DFT results

AlB2-type ZrB2 (P6/mmm), (11-22) surface
functional: r²SCAN
surface energy: 3.07 J m-2

monoclinic TlPbAl$_3$SiO$_8$ (Pc, #7)
functional: r²SCAN
mass density: 5.31 g/cc
atomisation energy per atom: 5.78 eV/atom

tetragonal Hf-Cu-Ga compound Hf$_2$CuGa$_5$ (P4/mmm, #123)
functional: phonons alone in r2SCAN, at 300 K
mean free path of conduction electrons at 300 K with the r2SCAN meta-GGA: 13.7 nm

hexagonal niobium(IV) selenide (P6$_3$/mmc, #194)
functional: GGA-PBEsol
mass density: 6.66 g/cc
energy above the convex hull of competing phases: -23 meV/atom
total DOS at the Fermi energy: 0.89 per eV per atom
measured: density 6.3 g/cm³ (2H)